Computed values

RP Ca$_5$Zr$_4$O$_{13}$, zero-stress Cmc2_1 structure, axes as in the ideal tetragonal RP cell, a ≤ b / r²SCAN+rVV10 / unit cell parameter a: 4.017 Å / lattice constant b: 4.017 Å / c: 35.739 Å / V per formula unit: 288.23 Å3
zinc blende AlN with P on 8.33% of the anion sites, Al$_{48}$P$_4$N$_{44}$ supercell, zero stress / r²SCAN+rVV10 (remark: not checked against measurements) / a lattice parameter: 4.451 Å
(Be, Hf) co-doped layered hexagonal GaN with 12.5% Be and 12.5% Hf on the cation sites, layers held flat, relaxed lattice parameters and positions (zero stress), one Ga$_{36}$Be$_6$Hf$_6$N$_{48}$ SQS, no configurational averaging / PBEsol (remark: not checked against measurements) / a lattice parameter: 3.311 Å / lattice parameter c: 4.724 Å
(Zn, Hf) co-doped layered hexagonal Al$_{0.67}$Sc$_{0.33}$N with 4.17% Zn and 4.17% Hf on the cation sites, layers held flat, relaxed lattice parameters and positions (zero stress), one Al$_{28}$Sc$_{16}$Hf$_2$Zn$_2$N$_{48}$ SQS, no configurational averaging / PBEsol (remark: not checked against measurements) / a lattice parameter: 3.456 Å / lattice parameter c: 4.314 Å